r2SCAN+rVV10 predicts that Sr6Bi3Sb in P21/c has a cell volume per atom of 42.5 Å^3/atom.
DFT (r2SCAN) gives O$_4$Rb$_5$Yb in Pmmn a cell volume per atom of 24.6 Å^3/atom.
DFT (r2SCAN) predicts that AlIrRhSc in F$\bar{4}$3m has a cell volume per atom of 14.8 Å^3/atom.
r2SCAN+rVV10 gives RbNaTeCl6 in P312 a cell volume per atom of 32.0 Å^3/atom.
DFT (r2SCAN) gives Ca$_2$Cu$_2$GaLaO$_7$ in P1 a cell volume per atom of 12.7 Å^3/atom.
DFT (r2SCAN) predicts that GaIn$_3$Ti$_4$ in P4/mmm has a cell volume per atom of 18.2 Å^3/atom.
r2SCAN+rVV10 gives HgLiO$_4$V in P$\bar{4}$2$_1$m a cell volume per atom of 13.5 Å^3/atom.
DFT (r2SCAN) predicts that Mg4Pd4Si3 in C2/c has a cell volume per atom of 16.6 Å^3/atom.